Relaxed structures from a DFT study of interstitial H near the interface of Al2O3 on Al0.25Ga0.75N(0001)

They can include metastable forms and reference structures, such as a clean host or a free molecule. Learned potentials proposed many of the starting structures, and made any amorphous part.

A periodic cell (Al142Ga112H9N150O158, charge -1), relaxed in HSE06:
571
Lattice="11.037 11.47 0 -11.92 11.47 0 -0.3357 -0.4538 23.5157" pbc="T T T"
N 0.808 10.077 0.048
N -8.431 12.354 0.023
N 3.068 12.382 0.019
N 2.53 3.996 0.117
N -0.518 4.797 0.136
N -3.615 5.502 0.101
N -6.346 14.65 0.053
N 5.154 14.662 0.06
N 2.109 15.469 0.092
N -0.962 16.259 0.097
N -4.076 16.965 0.074
N 0.358 21.563 0.073
N 0.362 1.683 0.217
N 4.714 6.289 0.207
N -4.557 8.592 0.207
N 6.931 8.594 0.187
N 3.953 9.334 0.217
N -0.079 13.15 0.196
N -3.201 13.873 0.166
N 8.308 13.872 0.184
N 4.279 17.77 0.237
N 1.742 7.08 0.279
N -1.43 7.845 0.337
N -7.535 9.334 0.262
N -2.36 10.917 0.326
N 9.119 10.92 0.332
N -5.386 11.634 0.328
N 6.104 11.642 0.323
N 1.3 18.553 0.282
N -1.871 19.307 0.318
Ga 2.575 10.626 0.726
Al -6.748 12.93 0.73
Al 4.745 12.933 0.735
Ga -9.733 13.652 0.73
Ga 1.746 13.656 0.712
Ga -1.439 14.475 0.739
Ga -4.575 15.193 0.691
Ga 6.932 15.195 0.708
Ga -0.985 3.011 0.776
Ga 1.234 5.258 0.807
Ga -1.891 6.006 0.828
Ga -4.928 6.764 0.8
Al 3.494 7.586 0.829
Ga 0.367 8.355 0.849
Al 5.664 9.838 0.84
Ga -8.916 10.626 0.766
Ga -0.51 11.331 0.786
Ga -7.602 15.938 0.765
Ga 3.881 15.942 0.773
Ga 0.788 16.718 0.782
Ga -2.341 17.462 0.795
Ga -5.379 18.237 0.775
Ga -0.964 22.81 0.815
Ga -2.806 9.093 0.902
Ga 8.673 9.088 0.894
Al -5.815 9.837 0.868
Al -3.633 12.187 0.879
Al 7.85 12.188 0.889
Al 3.046 19.049 0.859
Ga -0.085 19.82 0.851
N -0.958 2.973 2.727
N 4.311 4.493 2.729
N 6.521 6.801 2.736
N 3.4 7.566 2.724
N 5.659 9.894 2.736
N -8.932 10.67 2.729
N 2.554 10.673 2.702
N -0.528 11.37 2.739
N -6.754 12.865 2.678
N 4.734 12.869 2.677
N -9.768 13.641 2.708
N 1.713 13.644 2.693
N -1.405 14.44 2.698
N -4.527 15.198 2.693
N 6.961 15.197 2.704
N 3.875 15.961 2.733
N 0.8 16.771 2.745
N 2.955 19.033 2.744
N 1.242 5.305 2.763
N -1.862 6.015 2.781
N -4.954 6.798 2.754
N 0.396 8.308 2.794
N -2.754 9.09 2.821
N 8.726 9.089 2.814
N -5.823 9.891 2.755
N 10.947 11.372 2.76
N -3.68 12.151 2.76
N 7.802 12.153 2.769
N -2.308 17.482 2.757
N -0.05 19.777 2.795
Ga 2.548 3.978 3.349
Ga 4.75 6.288 3.345
Ga 3.868 9.371 3.334
Al -5.42 11.655 3.336
Al 6.061 11.652 3.336
Al -8.481 12.402 3.34
Al 3.001 12.402 3.324
Ga -0.076 13.167 3.339
Ga -3.187 13.947 3.344
Ga -6.287 14.667 3.318
Ga 5.199 14.666 3.325
Ga 2.106 15.446 3.34
Ga 0.366 1.697 3.365
Ga -0.523 4.751 3.392
Ga -3.642 5.505 3.369
Al 1.687 7.048 3.371
Ga -1.405 7.809 3.384
Ga -4.526 8.581 3.409
Ga 6.95 8.581 3.397
Ga -7.615 9.369 3.353
Ga 0.815 10.119 3.383
Ga -2.312 10.891 3.384
Ga 9.162 10.887 3.396
Ga 8.296 13.944 3.364
Ga -0.97 16.216 3.368
Ga -4.09 16.976 3.351
Ga 4.31 17.755 3.356
Al 1.237 18.512 3.371
Ga -1.854 19.273 3.378
Ga 0.364 21.584 3.401
N -5.404 11.649 5.238
N 6.08 11.647 5.241
N 2.964 12.368 5.246
N 0.31 1.721 5.324
N -2.696 2.475 5.325
N 2.54 3.977 5.303
N -3.666 5.544 5.323
N -6.686 6.314 5.314
N 4.792 6.316 5.308
N 1.667 7.035 5.272
N -1.442 7.837 5.335
N -7.643 9.387 5.304
N 3.841 9.387 5.29
N -10.657 10.126 5.348
N 0.829 10.127 5.333
N -2.306 10.838 5.34
N -8.521 12.368 5.259
N -0.13 13.192 5.3
N -3.141 13.947 5.306
N -6.281 14.686 5.279
N 5.204 14.685 5.284
N 2.101 15.447 5.293
N -0.994 16.177 5.332
N -4.112 17.016 5.308
N 1.221 18.504 5.272
N -1.887 19.307 5.331
N -0.55 4.707 5.352
N -4.492 8.562 5.36
N 6.987 8.563 5.353
N 9.171 10.837 5.351
Ga -4.064 3.733 5.925
Ga 4.315 4.51 5.89
Ga -1.872 6.027 5.929
Al -4.95 6.805 5.913
Al 6.527 6.807 5.905
Ga -8.053 7.581 5.915
Ga 3.429 7.585 5.914
Ga 0.351 8.328 5.93
Al -2.743 9.084 5.925
Al 8.731 9.083 5.931
Ga -5.849 9.869 5.912
Ga 5.63 9.868 5.913
Al -8.932 10.632 5.926
Al 2.554 10.632 5.914
Ga -0.528 11.389 5.947
Ga 7.842 12.148 5.93
Ga -3.637 12.151 5.913
Ga -6.749 12.901 5.897
Ga 4.734 12.898 5.898
Ga 1.654 13.661 5.934
Al -1.418 14.427 5.932
Ga -4.51 15.205 5.909
Ga 3.877 15.976 5.889
Ga 0.779 16.722 5.943
Ga -2.318 17.495 5.914
Ga -0.098 19.795 5.936
Ga -0.092 -0.082 5.968
Ga 2.094 2.194 5.952
Al -0.975 2.959 5.956
Ga 1.223 5.257 5.956
N 4.261 4.501 7.832
N -4.948 6.804 7.802
N 6.529 6.809 7.796
N -2.726 9.092 7.819
N 8.75 9.096 7.829
N -8.917 10.608 7.827
N 2.573 10.608 7.815
N -6.769 12.919 7.848
N -1.426 14.375 7.844
N 3.827 15.965 7.829
N -0.062 -0.051 7.927
N 2.052 2.232 7.93
N -0.983 2.908 7.869
N -4.043 3.701 7.878
N 1.248 5.231 7.933
N -1.859 6.012 7.871
N -8.049 7.621 7.87
N 3.431 7.626 7.869
N 0.35 8.314 7.878
N -5.898 9.877 7.859
N 5.585 9.876 7.863
N -0.497 11.418 7.903
N -3.642 12.175 7.871
N 7.84 12.175 7.892
N 4.719 12.917 7.852
N 1.615 13.698 7.912
N -4.491 15.173 7.862
N 0.807 16.697 7.918
N -2.306 17.483 7.856
N -0.097 19.785 7.885
Ga -6.724 6.295 8.417
Ga 4.755 6.302 8.418
Ga -4.518 8.619 8.432
Ga 6.959 8.618 8.444
Al -3.179 13.92 8.442
Ga -6.304 14.71 8.433
Ga 5.182 14.707 8.444
Al -2.733 2.449 8.467
Al 2.565 3.976 8.488
Ga -0.57 4.721 8.52
Ga -3.635 5.523 8.474
Ga 1.678 7.057 8.517
Ga -1.416 7.794 8.508
Al -7.627 9.379 8.467
Al 3.857 9.379 8.474
Ga -10.674 10.093 8.54
Ga 0.815 10.093 8.518
Ga -2.285 10.882 8.474
Ga 9.19 10.882 8.506
Ga -5.428 11.666 8.493
Ga 6.055 11.661 8.509
Ga -8.532 12.394 8.512
Ga 2.954 12.392 8.502
Al -0.115 13.159 8.524
Al 2.128 15.441 8.47
Ga -1.017 16.188 8.492
Ga -4.082 16.995 8.462
Ga 1.234 18.523 8.505
Ga -1.865 19.261 8.508
Al 0.324 1.69 8.551
N -6.714 6.273 10.339
N 4.766 6.283 10.338
N -3.16 13.942 10.323
N -2.71 2.471 10.35
N 2.638 3.988 10.398
N -3.664 5.538 10.423
N -4.544 8.698 10.365
N 6.936 8.697 10.38
N -7.632 9.415 10.364
N 3.855 9.414 10.375
N -2.268 10.874 10.411
N -6.337 14.747 10.368
N 5.155 14.744 10.38
N 2.206 15.452 10.378
N -4.112 17.007 10.412
N 0.29 1.68 10.501
N -0.602 4.7 10.495
N 1.692 7.036 10.49
N -1.409 7.76 10.456
N -10.634 10.04 10.505
N 0.863 10.043 10.473
N 9.209 10.876 10.453
N -5.475 11.681 10.454
N 6.012 11.674 10.474
N -8.567 12.365 10.481
N 2.924 12.364 10.469
N -0.148 13.15 10.472
N -1.05 16.167 10.458
N 1.248 18.497 10.478
N -1.861 19.224 10.456
Ga -4.081 3.719 10.926
Ga 1.231 5.213 10.922
Ga -4.534 15.188 10.897
Ga 0.785 16.667 10.881
Al 4.367 4.57 10.995
Ga -4.977 6.866 10.951
Ga 6.502 6.864 10.967
Ga -7.988 7.597 10.967
Ga 3.494 7.596 10.992
Ga -2.732 9.105 10.991
Ga 8.745 9.099 11.015
Al -5.888 9.909 10.975
Al 5.592 9.903 11.003
Ga -3.641 12.151 11.021
Ga -6.813 12.993 11.029
Ga 4.674 12.987 11.036
Ga 1.635 13.701 11.044
Al -1.476 14.401 11.015
Al 3.93 16.028 10.998
Ga 2.069 2.237 11.073
Al -1.032 2.934 11.058
Al -8.934 10.604 11.111
Al 2.553 10.608 11.108
Ga -0.506 11.274 11.137
Ga 7.836 12.156 11.061
Ga -1.939 6.016 11.191
Ga 0.343 8.27 11.166
Ga -11.986 11.282 11.188
Ga -2.384 17.472 11.176
Ga -0.105 19.72 11.155
H -3.577 12.137 12.551
H 7.878 12.176 12.6
O -4.879 7.334 12.715
O 6.62 7.333 12.732
O -6.14 9.897 12.717
O 5.334 9.88 12.747
O -4.637 14.848 12.727
O 0.691 16.449 12.704
O 1.174 5.024 12.756
O -7.601 7.486 12.768
O 3.872 7.463 12.794
O -2.414 8.943 12.805
O -7.23 13.522 12.838
O 4.279 13.506 12.844
O -1.556 14.459 12.832
O 6.871 14.845 12.757
O -7.22 16.249 12.759
O 4.255 16.22 12.778
O -2.843 20.405 12.834
O -1.101 2.994 12.88
O -0.231 10.643 12.9
O -8.894 10.793 12.909
O 2.591 10.808 12.911
O 1.433 13.906 12.947
O 1.837 2.446 12.986
O -2.469 6.114 13.03
O -2.895 17.556 13.018
O -0.688 22.182 12.989
O 0.252 7.885 13.071
O -0.202 19.329 13.056
Al -3.322 7.643 13.549
Al 5.226 14.848 13.647
Al -6.277 14.879 13.623
Al 0.043 15.005 13.642
Al -3.743 19.087 13.579
Al 0.48 3.596 13.683
Al -6.144 8.283 13.689
Al 5.333 8.256 13.717
Al -3.21 14.345 13.697
Al -2.756 2.856 13.775
Al 0.845 6.398 13.843
Al -7.32 10.704 13.806
Al 4.151 10.675 13.849
Al 3.542 17.526 13.801
Al 0.377 17.813 13.787
Al 3.957 6.036 13.851
Al -0.903 9.19 13.953
Al 2.858 13.632 13.98
Al -8.64 13.652 13.99
Al -1.346 20.651 13.964
Al 1.073 11.205 14.12
Al -10.371 11.174 14.201
O -3.375 12.751 14.499
O -0.368 5.356 14.613
O 8.198 12.739 14.624
O -0.786 16.764 14.614
O 1.959 17.633 14.643
O 2.395 6.219 14.735
O -4.509 8.549 14.737
O -0.202 12.364 14.743
Al -2.147 5.726 14.841
O 6.983 8.545 14.764
O -6.459 11.887 14.787
O 4.999 11.873 14.835
O -7.821 15.025 14.848
Al -2.555 17.14 14.824
O -6.379 6.788 14.913
O 5.134 6.75 14.919
O -7.23 9.297 14.855
O 4.226 9.256 14.884
O 3.707 14.936 14.905
O -1.849 7.64 14.999
O -2.055 10.221 15.042
O -8.902 12.196 15.011
O 2.532 12.227 15.023
O -2.932 15.399 15.027
O -2.285 19.039 14.995
O 0.38 0.8 15.055
O -2.457 3.961 15.071
O 9.459 10.186 15.127
Al -1.897 11.949 15.093
O -5.295 14.406 15.081
O 6.255 14.373 15.079
O 0.293 21.132 15.133
O 0.677 9.797 15.169
Al 9.674 11.914 15.266
O 0.819 3.342 15.406
Al 6.528 12.541 15.433
Al -4.955 12.568 15.395
O 0.424 14.767 15.358
O -3.975 5.848 15.525
O -4.368 17.324 15.561
Al -3.474 9.537 15.824
Al 7.993 9.543 15.864
Al -4.96 7.245 16.009
Al 6.528 7.234 16.027
Al -3.99 4.139 16.183
Al -4.435 15.602 16.176
Al -0.13 4.73 16.343
O -4.271 10.994 16.337
Al -7.47 12.223 16.341
O 7.223 11.014 16.402
Al 3.951 12.228 16.408
Al 0.028 13.247 16.356
Al -0.491 16.111 16.358
Al 1.919 17.813 16.415
Al 2.316 6.389 16.537
Al -7.459 9.02 16.542
Al 0.514 1.919 16.552
Al 3.997 8.983 16.588
O -1.746 12.807 16.599
Al -7.59 15.333 16.596
O -8.981 8.099 16.715
Al 3.861 15.278 16.651
O -1.21 1.279 16.787
O -1.757 5.738 16.807
O -2.124 17.098 16.808
Al 0.546 20.592 16.778
Al -1.777 7.554 16.933
Al 0.629 10.049 16.929
O 0.329 17.532 16.899
Al -2.254 18.895 16.916
O 0.701 6.096 16.951
O 2.657 7.997 17.044
O -3.495 8.168 16.961
O -5.815 12.785 17.005
O 5.635 12.81 17.033
O -3.889 19.639 16.984
O -8.124 13.734 17.141
O -6.175 7.952 17.221
O 5.385 7.979 17.233
O -5.998 15.878 17.234
O 5.472 15.855 17.233
O 3.238 5.07 17.327
O 3.924 10.641 17.296
O -7.569 10.651 17.278
O 0.739 11.851 17.287
O 3.267 13.725 17.315
O 2.854 16.615 17.296
O -1.099 20.213 17.312
O -0.805 9.03 17.357
O -0.239 3.395 17.557
O -0.484 14.698 17.555
O -3.417 15.15 17.641
O -3.002 3.727 17.676
Al -4.801 11.714 17.872
Al 6.668 11.769 17.925
Al -2.341 13.797 17.911
Al -1.897 2.391 17.959
O -10.442 12.783 17.979
O -9.923 9.81 18.372
Al -2.382 5.282 18.542
O 1.572 9.87 18.498
O -3.465 12.504 18.581
O 8.009 12.571 18.645
Al -2.805 16.655 18.559
O -1.727 7.143 18.844
Al -8.655 13.711 18.822
O -2.186 18.515 18.843
Al -6.415 7.596 18.945
Al 5.077 7.586 18.933
Al 5.511 16.055 19.035
Al -1.642 20.684 18.97
Al -1.249 9.219 19.094
O -5.628 10.703 19.066
O 5.879 10.711 19.088
Al -10.419 11.396 19.099
Al 3.057 13.792 19.124
Al -6.032 16.017 19.052
Al 2.929 5.202 19.246
O 8.676 10.011 19.226
Al -7.439 10.565 19.196
Al 4.04 10.559 19.199
Al 1.023 11.497 19.175
Al 2.494 16.752 19.238
O -1.091 22.397 19.178
Al 0.252 3.363 19.34
O 2.089 3.563 19.254
O -6.8 5.923 19.305
O 4.659 5.919 19.306
O -7.758 8.725 19.262
O 3.794 8.738 19.35
O -2.852 10.028 19.278
O 1.787 15.109 19.276
O 1.688 6.518 19.389
Al 1.966 8.342 19.382
O -0.679 10.926 19.387
O 2.971 12.018 19.444
Al -0.089 14.646 19.369
O 1.247 18.057 19.356
O -0.959 2.064 19.488
O -0.841 4.851 19.489
O -8.55 11.998 19.464
H 0.838 13.111 19.512
O -1.523 13.555 19.483
O -7.142 14.665 19.535
O -1.218 16.242 19.466
Al 1.478 19.847 19.538
O -3.921 5.158 19.589
Al -2.148 11.862 19.603
Al 9.376 11.858 19.557
O 4.548 14.673 19.616
O -4.378 16.556 19.571
Al -0.157 6.571 19.687
Al 7.086 9.614 19.725
Al -0.618 17.995 19.664
O -5.006 8.031 19.828
O 6.504 8.01 19.815
Al -4.431 9.638 19.765
O 0.121 8.4 19.954
O -0.346 19.886 19.955
O -10.356 11.127 21.023
O 1.184 11.103 21.103
O 0.527 3.518 21.23
O 3.06 5.014 21.181
O -7.522 10.528 21.184
O 3.993 10.552 21.2
O -5.224 13.47 21.233
O 0.115 14.956 21.231
O 2.615 16.558 21.198
O 2.059 8.537 21.296
O -2.696 11.996 21.32
O 8.862 11.99 21.3
O 6.312 13.445 21.3
O 3.022 13.696 21.348
O -9.45 8.594 21.354
O -8.519 13.66 21.436
Al -6.708 14.328 21.419
O -6.125 16.142 21.426
O -1.115 17.729 21.429
O -2.541 3.774 21.5
Al -3.87 5.065 21.54
O -0.678 6.275 21.46
O -4.3 9.692 21.534
O 7.229 9.677 21.499
Al 4.871 14.354 21.508
O -2.995 15.232 21.486
O 5.38 16.185 21.498
Al -4.331 16.508 21.506
O -3.469 6.857 21.627
O 4.843 7.541 21.616
O -6.668 7.569 21.62
O -1.487 9.174 21.599
Al 0.524 9.487 21.582
Al -8.754 11.842 21.553
Al 2.753 11.838 21.555
O -3.9 18.302 21.606
O -1.901 20.658 21.635
Al 0.015 20.99 21.635
Al 2.231 3.546 21.738
Al -0.886 4.47 21.733
Al 6.628 7.986 21.748
Al 1.817 15.044 21.705
Al -1.324 15.907 21.669
Al 4.472 5.808 21.85
Al -4.868 7.997 21.776
Al 3.668 8.91 21.83
Al -3.611 13.514 21.786
Al 7.931 13.507 21.805
Al -7.826 8.926 21.909
Al 4.036 17.298 21.889
Al -1.848 7.454 22.023
Al -2.751 10.379 22.019
Al 8.742 10.386 22.026
Al -2.287 18.91 22.003
H 0.014 1.211 22.713
H -0.407 12.674 22.692
H 1.376 6.658 22.776
H -5.689 11.156 22.82
H 5.794 11.178 22.814
H 0.943 18.13 22.779
